{"formula": "nitrogen-on-oxygen substitutional defect in amorphous indium-gallium-zinc oxide (In:Ga:Zn molar ratio of 5:1:6)", "case": "at an O site with original Zn–O bonds of 2.02 and 2.03 Å and In–O bonds of 2.17 and 2.19 Å", "xc": "r²SCAN", "remark": "a learned potential made the glass; not checked against measurements, and a related check on crystals missed; a single hole may be bound too weakly; one site in one model; in a larger cell the conduction band may take its electrons", "effective correlation energy U [eV]": 0.38}
{"formula": "gas-phase reaction Ni(CO)3(PMe3) → Ni(CO)2(PMe3) + CO", "xc": "ωB97M(2)//PBE0-D3(BJ)", "remark": "this method missed its lab check", "bond dissociation enthalpy at 298 K [kJ/mol]": 168.0}
{"formula": "reaction of H3PO4 with Si(OH)(NHSiH3)3 in aqueous solution to form SiH3(NH2) and Si(OH)(NHSiH3)2(OP(O)(OH)2)", "case": "un-ionized molecules at 1 M in pure water, without explicit solvation", "xc": "PBE0-D3(BJ)/SMD//B3LYP-D4", "remark": "checked against only a few measurements", "Gibbs energy of reaction at 25 °C [kJ/mol]": -37.2}
{"formula": "non-crystalline SiO2 with 1 mol of OH per 6 mol of Si (simulation cell Si36O75H6)", "case": "reaction Si-O + H2 → Si-H + H-O of one molecule with one Si-O bond, attack on Si bonded to 4 O, cleaving one typical 1.61 Å bond to O that bridges 2 Si at 134°", "xc": "r2SCAN on r2SCAN+rVV10 geometries", "remark": "the same calculation in r2SCAN+rVV10 missed its lab check on reaction energies; the glass is a bond-switching model", "reaction energy (from the free gas and the empty glass, negative if favourable) [eV]": 1.56}
{"formula": "SiCl2/a-SiO2 with 4.1 surface OH groups per nm²", "case": "molecular adsorption, coverage 0.69 nm⁻²", "xc": "r2SCAN+rVV10", "remark": "one small patch, and a learned potential made the glass; the surface is metastable, as it has a lower form; at best metastable, as a reacted form is lower in r2SCAN+rVV10", "shortest bond from adsorbate Si to surface O [Å]": 1.91, "shortest hydrogen bond (O-H···Cl, from the surface's H to the acceptor) [Å]": 2.29, "largest change in Si-Cl bond length on adsorption [Å]": 0.132}
{"formula": "B2 MgAg", "sg": "Pm-3m", "case": "at the r2SCAN equilibrium geometry", "xc": "r2SCAN + spin-orbit coupling", "ballistic conductance per area (across the (001) plane) [×10¹⁵ S/m²]": 0.788, "ballistic conductance per area (across the (110) plane) [×10¹⁵ S/m²]": 0.796, "ballistic conductance per area (across the (111) plane) [×10¹⁵ S/m²]": 0.847}
{"formula": "cubic Al2 Pt1", "sg": "Fm-3m", "case": "N bound to the Pt vacancy, N at a site neighboring 4 Al", "xc": "r²SCAN", "Bader charge of N [e]": -2.40, "Bader volume of N [Å³]": 19.6}
{"formula": "reaction WOBr2(g) + e⁻ → WOBr⁺(g) + Br⁻(g) + e⁻", "xc": "B2GP-PLYP-D3(BJ)//ωB97X-D3(BJ)", "remark": "not checked against measurements; a ground state's spin is unsure", "thermochemical threshold energy at 0 K [eV]": 9.18}
{"formula": "SiMe3(NMe2) adsorbed on Si(100)-(2×1), with one F on each dimer atom", "case": "coverage 0.85 per nm², intact", "xc": "r2SCAN+rVV10", "net Bader charge on the adsorbate [e]": 0.13, "vacuum level shift on adsorption [eV]": -1.75}
{"formula": "MoH2Cp adsorbed on Mo/N-terminated β-Mo2N(001)", "xc": "r2SCAN+rVV10//rev-vdW-DF2", "remark": "the same calculation in rev-vdW-DF2 missed its lab check", "formation energy (against Mo(s), CH4(g) and H2(g)) [eV]": 4.10}
{"formula": "a-InGaZnO4 at a low density of 5.24 g/cm³", "case": "In atom (bonded to 6 O; 2.80 Å from the defect) at interstitial H (charge +1; as a hydroxyl; nearest metals Zn at 2.4 Å, Zn at 2.4 Å, In at 2.7 Å, In at 2.7 Å and In at 2.7 Å)", "xc": "LAK on r2SCAN geometries", "remark": "such values missed their lab check, which had only other elements; a learned potential made the glass", "quadrupole coupling C_Q of ¹¹⁵In [MHz]": -214}
{"formula": "amorphous mixed oxide of indium, gallium and zinc in the atomic proportions 5:1:3", "case": "O atom (neighbours In at 2.00 Å (which has 5 O), In at 2.04 Å (5 O), In at 2.09 Å (6 O); 2.96 Å from the defect) at an O vacancy (charge +1; the missing O was bonded to 3 In and 1 Zn; nearest metals Zn at 1.8 Å, In at 2.2 Å, In at 2.3 Å, In at 2.5 Å and In at 3.6 Å)", "xc": "HSE06 on r2SCAN geometries", "remark": "not checked against measurements; a learned potential made the glass; it may ionize in a larger cell; this form is never the stable one in HSE06", "isotropic ¹⁷O hyperfine coupling [MHz]": -39.9, "principal ¹⁷O hyperfine value (smallest in size) [MHz]": -31.3, "principal ¹⁷O hyperfine value (middle in size) [MHz]": -31.4, "principal ¹⁷O hyperfine value (largest in size) [MHz]": -57.0}
{"formula": "amorphous In-Ga-Zn oxide (In:Ga:Zn = 1:1:2)", "case": "Ga atom (bonded to 4 O; 2.64 Å from the defect) at an O vacancy (charge +2; the missing O was bonded to 1 Ga and 2 Zn; nearest metals Zn at 1.9 Å, Zn at 2.1 Å, Ga at 2.6 Å, Ga at 3.1 Å and Zn at 3.2 Å)", "xc": "LAK on r2SCAN geometries", "remark": "such values missed their lab check; a learned potential made the glass", "quadrupole coupling C_Q of ⁷¹Ga [MHz]": 19.7}
{"formula": "three-coordinated Si defect (2 × Si, 1 × O neighbors) near the interface of Si(001) with a SiO2/HfO2 stack, SiO2 next to the Si", "case": "0.6 Å into the Si from interface 1, the upper (001) face of Si against SiO2, total charge 0, reaction: Si• + H2O → Si-OH + H", "xc": "LC-ωPBE", "remark": "one path at one site in one model; the molecule starts bonded to another atom; the released atom ends up bonded, not free; an end point may not be fully relaxed; not checked against measurements", "forward barrier [eV]": 2.34}
{"formula": "(2×1)-reconstructed Si0.5Ge0.5(100) with each dimer atom capped by a single H", "case": "surface Si atom (bonded to 3 Ge, and to Hf of the adsorbate; 0.2 Å above the adsorbate-free surface's top heavy atom) beside the adsorbed product of the step Si-H* + Hf(NEtMe)4 → Si-Hf(NEtMe)3* + HNEtMe, 0.82 nm⁻² coverage", "xc": "r2SCAN on r2SCAN+rVV10 geometries", "remark": "one random arrangement of the alloy; the product may have lower forms", "Bader charge of Si (ground state) [e]": -0.04, "Bader charge of Si (with the core hole, counting its charge) [e]": -0.76}
{"formula": "B2H6 adsorption complex on clean Pt(111)", "case": "coverage 0.94 per nm², reacted: split into B2H3 (on Pt) and 3 × H (on Pt), 4 B-H bonds opened", "xc": "r2SCAN+rVV10", "nonlocal dispersion term of the adsorption energy [eV]": -0.39}
{"formula": "amorphous Al2O3 with 7.2 F per nm²", "case": "surface Al atom (bonded to 2 F and 2 O; 2.4 Å below the surface's top heavy atom)", "xc": "HSE06 ΔSCF on r2SCAN+rVV10 geometries", "remark": "its lab check passed, but had no case like this; one small patch, and a learned potential made the glass; the surface is metastable, as it has a lower form", "core-level Al 2p3/2 binding-energy shift (relative to the substrate's own line) [eV]": 0.76}
{"formula": "RhF4 adsorbed on Rh(111)", "xc": "RPBE//rev-vdW-DF2", "remark": "the same calculation in rev-vdW-DF2 missed its lab check on binding energies", "harmonic free energy of adsorption at 10 Pa (200 °C) [eV]": -1.12, "harmonic free energy of adsorption at 10 Pa (300 °C) [eV]": -0.84, "harmonic free energy of adsorption at 10 Pa (400 °C) [eV]": -0.58}
{"formula": "MnP-type NiSi", "sg": "Pnma", "case": "Cd on Ni's site", "xc": "r²SCAN", "remark": "not checked against measurements", "relaxation volume [Å³]": 13.0, "slope of the formation energy with tensile biaxial strain in the (001) plane [meV/%]": -205, "slope of the formation energy with tensile strain under uniaxial stress along [100] [meV/%]": -47}
{"formula": "Cu", "sg": "Fm-3m", "case": "in shear on (111) along [-1-12], other stresses relaxed", "xc": "r²SCAN", "remark": "not checked against measurements; in r2SCAN an instability sets in before the peak", "engineering shear strain at the peak stress [%]": 28}
{"formula": "solid C12H32N4Si (SMILES CC(C)N[Si](NC(C)C)(NC(C)C)NC(C)C)", "case": "molecular crystal, space group C2, 1 formula unit per primitive cell", "xc": "PBE0-D4//rev-vdW-DF2", "remark": "the same calculation in rev-vdW-DF2 missed its lab check on differences between like compounds; melting and decomposition are ignored", "log10 of the vapor pressure in Pa (25 °C)": -0.3, "log10 of the vapor pressure in Pa (75 °C)": 2.4, "log10 of the vapor pressure in Pa (125 °C)": 4.4, "log10 of the vapor pressure in Pa (175 °C)": 6.0, "sublimation temperature at a vapor pressure of 1 Torr [K]": 342}
{"formula": "beta-Si3N4", "case": "arsenic-for-nitrogen substitution, on N bonded to 3 Si at 1.74 Å on average, magnetization 1 μB per cell at charge -1 and 0 μB per cell at charge -2, not the lowest-energy form at charge -1", "xc": "HSE06", "remark": "one charge is never the lowest (negative U)", "mass-weighted displacement ΔQ between the charge states (-1/-2) [amu^½ Å]": 2.11, "largest displacement of an atom between the charge states (-1/-2) [Å]": 0.31}
{"formula": "tetragonal As1 Nb1", "sg": "I4_1md", "case": "substrate-free layer, 2.36 nm thick, parallel to the (001) plane, 16-atomic-layer slab, asymmetrically terminated with niobium on top, at 300 K, conduction along the high-conductance in-plane <100> axis", "xc": "r²SCAN", "remark": "not checked against measurements; magnetic here, unlike the bulk, perhaps spuriously", "ballistic conductance per width (Fermi level shifted by -0.2 eV) [G₀/nm]": 9.19, "ballistic conductance per width (Fermi level shifted by -0.1 eV) [G₀/nm]": 8.02, "ballistic conductance per width (Fermi level shifted by +0.1 eV) [G₀/nm]": 5.02, "ballistic conductance per width (Fermi level shifted by +0.2 eV) [G₀/nm]": 5.57}
{"formula": "the aqueous oxidation of the Si-Si bond of SiHF2-SiH3 (a cluster model of silicon) by peracetic acid", "case": "3 further explicit waters, etchant at 1 mol/L, multistep oxidation", "xc": "LC-ωPBE-D3(BJ)/SMD//B3LYP-D4", "remark": "this method missed its lab check; in ωB97M-V/SMD it lies below a neighboring minimum, so is no barrier from that side", "Gibbs energy of the first transition state relative to the separated reactants (Si-O forms and H transfer, 25 °C) [kJ/mol]": 28.5}
{"formula": "dissociative attachment of a free electron to CClBrI2 (gas phase, products CClI2⁻ and Br)", "xc": "CCSD(T)//ωB97X-D3(BJ)", "remark": "not checked against measurements", "thermochemical threshold energy at 0 K [eV]": -0.18}
{"formula": "SiO2 on (110)-oriented Si", "case": "O atom (bonded to 2 Si at 1.63 to 1.64 Å with an angle of 144°; 3.3 Å from the defect's centre; 0.9 Å into the amorphous SiO2 from the interface) at a Si dangling bond (backed by three Si, a centre of the Pb family) (charge +1; 1.0 Å into the Si from the interface) in a stack", "xc": "HSE06", "remark": "one small model of the interface", "intrinsic-atomic-orbital (IAO) charge of O (ground state) [e]": -0.90}
{"formula": "gaseous ZnMe(SiCl3)⁺", "case": "doublet, cation of: methyl(trichlorosilyl)zinc", "xc": "ωB97X-D3(BJ)", "Zn-C distance [Å]": 1.988, "Zn-Si distance [Å]": 2.538, "C-Zn-Si angle [degrees]": 180}
{"formula": "gas-phase reaction Nb(CH3O)5 → NbO(CH3O)4 + CH3", "xc": "CCSD(T)//PBE0-D3(BJ)", "remark": "not checked against measurements", "reaction enthalpy at 298 K [kJ/mol]": 341.0}
{"formula": "2H-WSe2 (space group P63/mmc) with As replacing 1.56% of the Se atoms (5.0×10²⁰ cm⁻³)", "case": "layered bulk, neutral dopants in a periodic supercell, undoped r2SCAN+rVV10 lattice parameters, without SOC", "xc": "TASK on r2SCAN+rVV10 geometries", "remark": "not checked against measurements", "Fermi level below the valence band edge (undoped host with as many holes in rigid bands) [eV]": 0.265, "density of states at the Fermi level (undoped host with as many holes in rigid bands) [per eV per cm³]": 4.3e+21}
{"formula": "the gas-phase dissociative electron attachment e⁻ + AsH2Me → AsH2 + CH3⁻", "xc": "CCSD(T)//ωB97X-D3(BJ)", "remark": "not checked against measurements", "thermochemical threshold energy at 0 K [eV]": 2.56}
{"formula": "the gas-phase dissociation Ir(OMe)⁺ → Ir + OCH3⁺ (rearranged)", "xc": "ωB97M-V//ωB97X-D3(BJ)", "remark": "not checked against measurements", "dissociation energy at 0 K [eV]": 1.71}
{"formula": "periodic bulk crystal of LiF", "sg": "Fm-3m", "case": "etch reaction LiF(s) + Hacac(g) → Li(acac)(g) + HF(g)", "xc": "RPBE//r2SCAN+rVV10", "remark": "only r2SCAN+rVV10 has a lab check's verdict", "overall reaction energy per atom removed [eV]": 1.68}